Simulation summary

| Crystal | Space group | System | Functional | Remark | Result |
|---|---|---|---|---|---|
| intermetallic Ba2Sr2Zn | - | (001) surface slab, approximately 13 Å thick, indexed in the unit cell of the ordered structure | HSE06 | - | electronic density of states near the Fermi level (within about 0.2 eV) 1.001 states/eV per atom |
| cubic intermetallic VMo | Fd-3m | (001) facet, slab thickness = 10.6 Å | r2SCAN | - | surface energy γ 3.09 J m⁻² |
| monoclinic NiB (nickel monoboride) | C2/c | neutral H interstitial defect (H_i), 32-site supercell | r2SCAN | - | electronic density of states near the Fermi level (within about 0.4 eV) 0.432 states/eV per atom |
| Sc6PtSe5 | C2/m | neutral Se vacancy (site 3 of 3), 36-atom cell, from the pure elements | r²SCAN+SOC | doubtful: it includes the strain energy of another functional's geometry | energy of formation 4.62 eV |
| tetragonal cesium gold bromide (Cs5AuBr4) | I4/mmm | - | HSE12 | - | electron effective mass m* 0.49 m_0 |
| orthorhombic scandium selenide (Sc2Se) | Pnma | (100) facet, slab thickness = 3.6 Å | r2SCAN | - | surface energy γ 0.98 J m⁻² |
| monoclinic K2TeBr6 (potassium hexabromotellurate) | P21/c | Br-site I (I_Br) (site 2 of 3), 1 out of 24 | PET-OMat-S (machine-learned potential) | - | energy of substitution 0.46 eV |
| monoclinic rhodium tin telluride (RhSnTe) | P21/c | - | r2SCAN | doubtful: the gap is so narrow that the bands may be inverted | electron effective mass m* 0.34 m_0 |
| tetragonal strontium calcium iridium silicide (SrCaIr2Si2) | P4mm | neutral antisite Ca on the Sr sublattice (Ca_Sr), 24-site supercell | HSE06 | - | electronic density of states near the Fermi level (within about 0.4 eV) 0.387 states/eV per atom |
| orthorhombic calcium niobium nickel arsenide (Ca2NbNi3As4) | C222 | - | r2SCAN | - | a-axis length 5.833 Å; b-axis length 5.846 Å; c 10.11 Å |
| orthorhombic lanthanum palladium germanide (La3PdGe3) | Imm2 | (010) facet, slab thickness = 10.8 Å | r2SCAN | - | surface energy γ 1.31 J m⁻² |
| monoclinic ruthenium bismuth antimonide (RuBiSb) | P21/c | - | r²SCAN+rVV10 | doubtful: it includes the strain energy of another functional's geometry | ΔH_f -0.11 eV/atom |
| monoclinic VTeSe4 | C2/m | Te-site Sb (Sb_Te), 1 out of 6 | rVV10 | - | electronic density of states near the Fermi level (within about 0.4 eV) 0.526 states/eV per atom; spin polarization P close to the Fermi level 59.30 %; net spin magnetic moment per cell 6.217 μB; largest atomic spin magnetic moment 1.296 μB |
| monoclinic Pb3Sn2SeTe4 | Cm | - | r2SCAN | - | a-axis length 7.831 Å; b-axis length 4.521 Å; c 18.76 Å |
| orthorhombic intermetallic AgCu5 | Amm2 | (010) facet, slab thickness = 3.9 Å | HSE06 | - | electronic density of states near the Fermi level (within about 0.2 eV) 0.226 states/eV per atom |
| enargite-type copper selenophosphate | - | Cu-site Fe (Fe_Cu) (site 2 of 2), 1 out of 12 | r²SCAN+rVV10 | - | net spin magnetic moment per cell 3.01 μB; largest atomic spin magnetic moment 2.984 μB |
| Y4SeS2 | R-3m | Br substituting for S, 1 in 8 | r²SCAN+SOC | - | electronic density of states near the Fermi level (within about 0.4 eV) 0.564 states/eV per atom |
| cubic copper tin antimonide (CuSnSb) | F-43m | - | PBEsol | - | ΔH_f 0.03 eV/atom |
| rhombohedral intermetallic Li3In2 | R-3m | (10-11) facet, slab thickness = 7.8 Å | PBEsol | - | surface energy γ 0.77 J m⁻² |
| monoclinic K2LiBP2 | C2/m | - | r2SCAN | - | incompressibility 24 GPa |
| orthorhombic GdInO3 (gadolinium indate) | Pnma | (100) facet, slab thickness = 8.8 Å | PBEsol | - | net magnetization 1.40 μB per atom |
| tetragonal manganese rhodium sulfide (MnRh2S4) | I41/amd | Rh-site Pd (Pd_Rh), 1 out of 8 | r2SCAN | - | energy of substitution 1.19 eV |
| tetragonal intermetallic LaY4Ag | P4/mmm | Ag-site Cd (Cd_Ag), 1 out of 4 | HSE12s | - | electronic density of states near the Fermi level (within about 0.4 eV) 1.256 states/eV per atom |
| cubic BaSrZnWO6 | F-43m | neutral Ba-site vacancy (V_Ba), 40-atom simulation cell, with respect to the elemental phases | r2SCAN | - | energy of formation 9.89 eV |